Computed values

delta′-dititanium nitride, Nb_Ti center, 2.78% Nb
functional: r2SCAN
a: 4.135 Å
lattice parameter c: 8.849 Å
mean distance between the dopant and its 3 nearest neighbours: 2.141 Å
ΔV/V (per-atom volumes): 0.267 %